Calculated properties

[DFT-r2SCAN] trigonal Au₂Cd₃ (space group P3̄m1): mean atomic volume = 21.2 Å3/atom
[PET-OMat-S+D3(BJ) (machine-learned potential)] orthorhombic ordered In₀.₂₅Ga₀.₇₅N (space group Pmm2): mean atomic volume = 12.5 Å3/atom
[DFT-HSE06] rhombohedral ordered Si₂.₅Ge₁.₅C (space group R3m): calculated bandgap energy = 0.00 eV
[TPSSh] KSc2FeO6 (space group R-3): net magnetization = 0.30 Bohr magnetons per atom
[OFR2] YPd (space group Cmcm), +2.4% uniaxial strain along [010], other dimensions held: density of states N(E) averaged over approximately EF ± 0.2 eV = 0.702 states/eV per atom, average Fermi velocity = 4.646 10⁵ m/s, strain energy Es = 5.149 meV per atom, applied uniaxial stress (σ > 0 for tension) = 3.103 GPa
[DFT-PBEsol] cubic Sr₃AlO (space group Pm3̄m): heat of formation = -1.19 eV atom⁻¹
[PBEsol+SOC] K3Ag3BiP (space group R3m) (remark: doubtful: it includes the strain energy of another functional's geometry): heat of formation = -0.25 eV atom⁻¹
[MACE-MPA-0 (machine-learned potential)] tetragonal Y₃RhZn₂ (space group P4/mmm) (remark: without LO-TO splitting): highest phonon wavenumber at q = 0 (without LO–TO splitting) = 152 1/cm